DFT results

## amorphous SiO2 on amorphous InGaZnO4, O atom (bonded to 2 Si at 1.59 to 1.63 Å with an angle of 158°; 2.9 Å from the defect's centre; 1.8 Å into the amorphous SiO2 from the interface) at an O vacancy with added Cl (charge +1; 0.6 Å into the amorphous InGaZnO4 from the interface) in a stack
PBEsol ΔSCF on HSE06 geometries results
remark: atoms' shifts narrowly missed their lab check; one small model of the interface; includes a wider rearrangement of the stack; includes this model's interface dipole
ΔE_B(O 1s) referenced to the average line position inside the a-InGaZnO4 layer without the defect: 1.77 eV
initial-state component of the O 1s binding-energy shift, referenced to the average peak position inside the pristine a-InGaZnO4: 0.20 eV
final-state relaxation component of the oxygen 1s photoemission shift from the average line inside the amorphous InGaZnO4 before the defect is introduced: 1.57 eV

## low-density a-InGaZnO4 model with ρ = 5.24 g·cm⁻³, Zn atom (bonded to 4 O; to 5 O without the defect; 2.43 Å from the defect) at an O vacancy (charge 0; the missing O was bonded to 1 In, 1 Ga and 2 Zn; nearest metals Ga at 1.5 Å, In at 1.9 Å, Zn at 2.4 Å, Zn at 2.5 Å and Zn at 3.6 Å)
HSE06 on r2SCAN geometries results
remark: such values missed their lab check; a learned potential made the glass
C_Q (e²qQ/h) of ⁶⁷Zn: -21.2 MHz

## amorphous 1:1:4 indium-gallium-zinc oxide, O atom (bonded to 4 Zn; 2.95 Å from the defect) at interstitial H (charge +1; as a hydroxyl; nearest metals Ga at 2.5 Å, Zn at 2.5 Å, Zn at 2.6 Å, Zn at 2.7 Å and In at 2.8 Å)
DFT-r2SCAN results
remark: not checked against measurements; a learned potential made the glass; without the cell's charged background, about 0.2 eV higher per unit of positive charge; with the core hole its sign may differ
ΔE_B(O 1s, initial state) with respect to the pristine-film O average: 0.04 eV
defect-induced initial-state shift in the O 1s binding energy of the same atom: -0.03 eV

## NiSi2 (Fm-3m), free-standing 0.63 nm diameter [110] nanowire, 9 atoms per repeat, as Ni3Si6
PBEsol on rescaled r2SCAN geometries results
remark: this method missed its lab check on elements' work functions
Φ: 4.87 eV

## gas-phase reaction e + Sc(OH) → OH⁺ + Sc + 2e
PBE0-D3(BJ)//ωB97X-D3(BJ) results
remark: not checked against measurements
thermochemical threshold at 0 K: 17.82 eV

## Rh2Si (Pnma), (101) surface, outer planes as cut: Rh/Rh/Si/Rh at depths of 0.0/0.2/0.5/0.8 Å, axes: 5.5 × 3.9 × 7.4 Å
optB88-vdW//rev-vdW-DF2 results
remark: not checked against measurements
surface energy σ (at mid-range chemical potentials): 2.57 J/m²

## solid Sc(C5HMe4)2(BH4) (C5HMe4 has SMILES Cc1c(C)c(C)[cH-]c1C), molecular solid crystallizing in P21/c, primitive cell containing 4 formula units
r2SCAN-D4//rev-vdW-DF2 results
remark: the same calculation in rev-vdW-DF2 missed its lab check on differences between like compounds
ΔE_sub (static, no vibrations): 115.0 kJ/mol
approximate solid-to-gas enthalpy change at 298 K (static energy change − 2RT): 110.0 kJ/mol
van der Waals (D4) contribution to the static-lattice sublimation energy: 73.9 kJ/mol

## the gas-phase dissociative electron attachment e⁻ + HfCl3(Me-amd) → HfCl2(Me-amd)⁻ + Cl, Me-amd: N,N'-dimethylacetamidinato
r2SCAN-D4//ωB97X-D3(BJ) results
remark: not checked against measurements
thermochemical threshold at 0 K: 4.78 eV

## gas-phase dissociative electron attachment e⁻ + RuMeCl2 → RuMeCl⁻ + Cl
ωB97M-V//ωB97X-D3(BJ) results
remark: not checked against measurements
thermochemical threshold at 0 K: 1.40 eV

## aqueous cleavage of the Si-H bond of SiH(SiH3)2-H (a cluster model of silicon) by HF2⁻ with NH4⁺, explicit solvation by 3 extra waters, 1 molar etchant in preassociated form, associative channel
ωB97M-V/SMD//B3LYP-D4 results
remark: this method missed its lab check; the change with temperature is unreliable
activation free energy at 80 °C (largest rise from the reactants or any earlier minimum): 92.7 kJ/mol
log10 of the per-bond transition state theory rate in s⁻¹ at 80 °C with 1 M preformed etchant complex: -0.8

## IrO2/Ir(111) interface with fcc Ir and a thin melt-quenched IrO2 layer, layer atom density 41 per nm², sample mean (N = 2), simulation cell area 102 Å²
DFT-r2SCAN results
remark: not checked against measurements; a learned potential made the layer
k∥-conserving fraction of electron reflection: 0.28
interband reflection probability of electrons: 0.52

## bare W(110) slab, full inhibitor layer of (3-aminopropyl)triethoxysilane (bound by APTES → SiC7H18NO2* + C2H5O*), 1.48 nm² slab cell, inhibitor loading 1.3 molecules/nm²
r2SCAN+rVV10 results
remark: this method missed its lab check on layers' densities and losses
mean energy of reaction per molecule: -3.58 eV
reaction energy of putting back the most weakly held molecule: -2.99 eV

## gas-phase dissociative electron attachment e⁻ + WO2(OMe) → WO(OMe)⁻ + O
PBE0-D3(BJ)//ωB97X-D3(BJ) results
remark: not checked against measurements; a ground state's spin is unsure
thermochemical threshold at 0 K: 5.84 eV

## gas-phase reaction NbI3 → NbI2 + I
ωB97M(2)//PBE0-D3(BJ) results
remark: not checked against measurements
BDE at 298 K: 284.8 kJ/mol

## dissociation of [NbOF4(H2O)]⁻ into [NbOF4(OH)]²⁻ and H⁺ in water
LC-ωPBE-D3(BJ)/SMD//B3LYP-D4 with no outer waters and a literature proton hydration energy results
remark: the same calculation in ωB97M-V/SMD missed its lab check; the method's mean absolute error on like measurements is 4.1 log units
pK_a at 25 °C: 11.7

## a vacancy of Al paired with O in place of N at the 180° domain wall on (21-30) in wurtzite AlN, an IDB* with a kink every 2½ cells, whose step moves those kinks, charge -2, defect at (0.333, 0.667, 0) and (-0.333, 0.333, 0) of the non-polar parent's cell, one defect per 82 Å² of wall
LDA on r2SCAN+rVV10 geometries results
remark: not checked against measurements
domain-wall motion barrier without the defect, for the same wall area: 0.976 eV

## aqueous reaction Y(OH)2(H2O)-OSi(OH)3 + HCl (Y–O cleavage, Y silicate cluster model), extra explicit H2O: 3, etchant: 1 mol/L, preassociated, pathway: metal binds incoming ligand first
ωB97M-V/SMD//B3LYP-D4 results
remark: this method missed its lab check; the change with temperature is unreliable; the metal has fewer neighbors than in many solids, so may react far more easily than its film; the metal may hold too few waters; ωB97M-V's barriers on metals are below measured ones; forms with a further bridge, which can be much lower, were left out
activation free energy at 80 °C (largest rise from the reactants or any earlier minimum): 41.0 kJ/mol
log10 of the per-bond transition state theory rate in s⁻¹ at 80 °C with 1 M preformed etchant complex: 6.8

## the reaction SiF3I* → SiF3* + I* on Ni/Si-terminated NiSi(111)
harmonic transition-state theory on rev-vdW-DF2 results
remark: this method missed its lab check on barriers
log₁₀ of the forward rate constant k_f (s⁻¹) at 200 °C: 8.9
log₁₀ of the forward rate constant k_f (s⁻¹) at 300 °C: 9.5
log₁₀ of the forward rate constant k_f (s⁻¹) at 400 °C: 9.9
lg(k_rev/s⁻¹) at 300 °C, site-normalised, unit coverages: -3.8
log10 of the reactive sticking coefficient at 300 °C: -3.6

## gaseous Nb(NtBu)Cl3⁺, doublet, cation of: (tert-butylimido)trichloroniobium
ωB97X-D3(BJ) results
lowest spin population on an individual chlorine atom from Hirshfeld analysis: 0.02
maximum Hirshfeld N_α − N_β on one Cl atom: 0.08

## Si (Fd-3m), Sc_Si at the (111) extrinsic stacking fault, defect charge of -1
HSE06 on r2SCAN geometries (VASP) results
remark: not checked against measurements; a lower structure may be missing
segregation energy at the site closest to the fault plane (negative = bound): -0.052 eV

## clean silicon (001) surface with a 2×1 reconstruction, reaction SiH3Cl(g) → SiH2Cl* + H* (dissociative adsorption; SiH2Cl goes to the Ge atom and H to the Si atom) at neighbouring atoms of two dimers in one row (bare Si and bare Ge), 2.36 nm² surface cell
transition-state theory on r2SCAN+rVV10 results
remark: this method missed its lab check on barriers; a state with two lone dangling bonds may have a lower, spin-polarized form
lg(r/s⁻¹) per free surface site, gas → TS, 1 Torr, 400 °C: 1.5
lg(r/s⁻¹) per free surface site, gas → TS, 1 Torr, 600 °C: 1.6
lg(r/s⁻¹) per free surface site, gas → TS, 1 Torr, 800 °C: 1.7
lg(r/s⁻¹) per free surface site, gas → TS, 1 Torr, 1000 °C: 1.8
common logarithm of the rate constant in s⁻¹ for the adsorbed reactant to cross the barrier at 400 °C: 8.6
common logarithm of the rate constant in s⁻¹ for the adsorbed reactant to cross the barrier at 600 °C: 9.3

## Mg in place of one Rh atom 1.8 Å below the Rh(100) surface
rev-vdW-DF2 results
vertical position of Mg above the clean surface's outermost atoms: -1.85 Å
deviation of the magnesium atom from the regular lattice position: 0.02 Å
closest magnesium–rhodium contact distance: 2.66 Å
Bader charge of the magnesium atom: 1.53 e
maximum host-atom displacement: 0.03 Å

## hydroxylated monoclinic ZrO2(-111), with 4.5 bridging OH per nm², Zr atom (in C2H7NOZr; bonded to O and N, and to 3 O of the surface) of the adsorbed product of the step (O)2Zr(NMe2)2* + H2O → (O)2Zr(NMe2)(OH)* + HNMe2 (earlier: Zr(NMe2)4 binds at O-H and loses NMe2 as HNMe2, then the grafted group loses NMe2 as HNMe2 to another O-H), coverage 0.75 per nm²
HSE06 ΔSCF on r2SCAN+rVV10 geometries results
remark: its lab check passed, but had no case like this; its calibration, in a metal, may not carry over; the product may have lower forms; less sure for a transition metal in a compound
Zr 3d5/2 binding energy (referenced to the vacuum level of the adsorbate-free surface, calibrated to one measured line): 185.74 eV

## single Co adatom on Co(0001) with 1/4 ML of adsorbed N
r2SCAN+rVV10 results
remark: this method missed its lab check on metal adatoms; the added element's arrangement is assumed
E_b of the adatom relative to the free atom (negative = bound): -4.606 eV

## monoclinic HfO2 (P21/c), Ag on Hf's site, net spin 1 μB at charge +2 and 0 μB at charge +1, in a metastable form at charge +1
DFT-HSE06 results
remark: such values missed their lab check
effective vibrational energy ħΩ of the charge +2 state along the +2/+1 configuration coordinate: 26 meV
E_rel (q = +1, from the q = +2 geometry): 1.15 eV
dimensionless Huang–Rhys coupling constant S for the defect relaxing in charge state +1 from its charge +2 geometry: 33
effective vibrational energy ħΩ of the charge +1 state along the +2/+1 configuration coordinate: 30 meV
emission FWHM at 0 K for electron capture in charge state +2: 0.52 eV

## GaN(10-10), outermost Ga atoms each bonded to one NH2, outermost N atoms each bonded to one H, reaction N-H* + GaMe3 → N-GaMe2* + CH4 (first ligand exchange), 0.99 nm² surface cell
r2SCAN+rVV10 results
remark: not checked against measurements
adsorption energy before reaction (negative if bound): -1.18 eV
E(separated products) − E(separated reactants): -1.36 eV
reaction energy ΔE, separated reactants → separated products, at the most favorable site found: -1.82 eV
pre-desorption reaction energy, from separated reactants to adsorbed products: -1.56 eV
ΔE_des of the gaseous product: 0.20 eV

## N_O in Mo(110)/m-HfO2(010)/Mo(110) (O excess of 5.6 nm⁻²), N = 9.4×10¹³ cm⁻², m-HfO2 site coordinated to 3 Hf, 7.3 Å from the electrode's outermost plane at interface 1
LAK results
remark: one site in one model; not checked against measurements
E_form (E_F = electrode Fermi level, μ referenced to molecular N2 and O2): 3.87 eV

## TiN(111) covered by 2/3 ML O + 1/3 ML OH, both on the N sites that continue the bulk lattice, N atom (in a molecule with no bond to the surface; bonded to H and 3 C; donating an H bond to O) of intact adsorbed NMe3, adsorbate coverage of 1.08 per nm²
r2SCAN on r2SCAN+rVV10 geometries results
remark: an idealized termination; the hole is probably overscreened in this small cell; a charge-transfer final state, so the main line may lie higher
QTAIM charge of N in the presence of the core hole, including the hole's charge: -1.15 e
gain in QTAIM electron population of the adsorbate due to the core hole (exaggerates the charge transfer): 0.49

## Ru(0001), with a full layer of H in fcc hollows, O atom (bonded to O, and to Ru of the surface; one of 2 alike) of intact adsorbed O3, coverage 0.99 per nm²
PBEsol ΔSCF on r2SCAN+rVV10 geometries results
remark: at best metastable, as a reacted form is lower; a bond of the surface opens
BE(O 1s) relative to the Fermi edge with single-line experimental calibration: 530.64 eV

## the aqueous equilibrium [VOCl(OH)(H2O)3]⁺ ⇌ [VO2Cl(H2O)3] + H⁺
ωB97M-V/SMD//B3LYP-D4 with 12 explicit outer waters results
remark: this method missed its lab check; the method's mean absolute error on like measurements is 1.6 log units
pK_a at 25 °C: -1.6
standard Gibbs energy of reaction (Δ_rG°) at 25 °C: -9.0 kJ/mol

## amorphous SiO2 with 4.1 OH/nm², gain peak (mostly the bend of OH bonded to Si) in the infrared difference spectrum (after less before, reacting groups only, field normal to the surface, 20 cm-1 line width) of the step O-H* + Hf(NEtMe)4 → O-Hf(NEtMe)3* + HNEtMe, cell area 1.5 nm²
r2SCAN+rVV10 results
remark: not checked against measurements; one small patch, and a learned potential made the glass; the product may have lower forms
IR band strength gained per cell, quoted for a single line with the same peak height: 17 km/mol

## bare NiO(100) surface, etch step CH3Cl(g) → CH3 (on 1 Ni) + Cl (on 1 Ni) (CH3Cl breaking its C-Cl bond), 1.38 nm² surface cell
rev-vdW-DF2//r2SCAN+rVV10 results
remark: not checked against measurements; no Hubbard U
adsorption energy before reaction (negative if bound): -0.50 eV
energy of the product relative to the separated reactants: -0.71 eV